At the GGA-PBEsol level, PbCdSSe (R3m, rhombohedral) (on the lattice of MgPbSSe) (remark: doubtful) shows a static dielectric constant κ of 47.
According to GGA-PBEsol, AgSrBaP (F-43m, cubic) (remark: doubtful) has a static dielectric constant κ of 58.
According to r²SCAN+D3(BJ), C6H8Ga2O4 (P-1) has a static dielectric constant κ of 5.
At the GGA-PBEsol level, Li2TlNbO4 (I-42m) shows a static dielectric constant κ of 13.
According to GGA-PBEsol, Al4InSb4As (I-4, tetragonal) (remark: doubtful) has a static dielectric constant κ of 14.
According to GGA-PBEsol, Ca2OF2 (P-3m1, trigonal) has a static dielectric constant κ of 11.
According to GGA-PBEsol, ZrHfO2Se2 (Pmm2, orthorhombic) (at 6 GPa) (remark: doubtful) has a static dielectric constant κ of 42.
According to r²SCAN, Ba2TlVO6 (R-3) (remark: doubtful) has a static dielectric constant κ of 90.
At the GGA-PBEsol level, NpNa5O6 (C2/m, monoclinic) (+0.75% biaxial strain in the (100) plane) shows a static dielectric constant κ of 13.
According to r²SCAN, Cs2U2O7 (cesium diuranate) (C2/m, monoclinic) (+0.75% biaxial strain in the (001) plane) has a static dielectric constant κ of 13.
According to GGA-PBEsol, Pb2CaS3 (P-3m1, trigonal) (remark: doubtful) has a static dielectric constant κ of 42.
At the GGA-PBEsol level, GaP (gallium phosphide) (R-3m, rhombohedral) (+1.5% shear strain between [11-20] and [1-100]) (remark: doubtful) shows a static dielectric constant κ of 14. Experimentally, unstrained GaP (cubic, F-43m) has a static permittivity of 11.1.